GaAs (F-43m), Cu on Ga's site at the Ga core of the perfect 60° dislocation, Burgers vector 1/2⟨110⟩, line along ⟨110⟩, glide plane (111), core structure: glide set, with a 5/7 ring and a single period, one defect per 16.0 Å of line | DFT-r2SCAN (remark: this method missed its lab check in Si) | segregation energy from the bulk (charge state -2) to the dislocation core (charge state 0), Fermi level at mid-gap, sign chosen so that positive means attraction: 0.65 eV | segregation energy to the dislocation for charge state 0, sign chosen so that positive means attraction: 1.08 eV | segregation energy to the dislocation for charge state -1, sign chosen so that positive means attraction: 0.64 eV | segregation energy to the dislocation for charge state -2, sign chosen so that positive means attraction: 0.68 eV
SiC (#186), Al_Si at the C core of the vacancy-type Frank partial, 4H polytype, b = 1/4[0001], line direction ⟨11-20⟩, fault plane (0001), lowest-energy core found, one defect every 12.3 Å along the line | dielectric-dependent r2SCAN hybrid on r2SCAN geometries (remark: the same calculation in r2SCAN missed its lab check in Si) | segregation energy to the dislocation for charge state -1, sign chosen so that positive means attraction: 0.84 eV